DFT results

formula  symmetry  theory  result
ScGaAl2  P4/mmm  r²SCAN  atomic volume 16.8 Å³/atom
Bi6CdNb3O18  P1  r²SCAN  energy separation between the spin-up and spin-down valence band maxima 0.07 eV; opposite-spin CBM relative to the overall CBM 2.37 eV
RbNbBr6  F-43m  HSE06  calculated electronic band gap 2.21 eV
NaAg$_{2}$F$_{4}$  I4$_{1}$/amd  r²SCAN  DOS at the Fermi level 0.21 per eV per atom